First-principles data

Within r2SCAN on HSE06 geometries, the O–H complex (O_i–H_i) in diamond cubic Si (charge 0, spin 1/2, about Cs symmetry, nucleus: Si with 1 O at 1.65 Å and 3 Si at 2.33 to 2.35 Å, 4.47 Å from the atom with the most spin) (remark: this charge is never the stable one; probably depends on the cell's size; the isotropic part lacks core polarization) is found to have an isotropic ²⁹Si hyperfine parameter A_iso of -19.1 MHz and an anisotropic ²⁹Si hyperfine constant b (A∥ = a + 2b) of -0.78 MHz.